- NbTa3Si4 (space group No. 47): r²SCAN DOS within ~0.2 eV of EF 0.369 states/eV per atom
- Co6PdGaN2 (space group P4/mmm): GGA-PBE magnetization M 0.7 μ_B/atom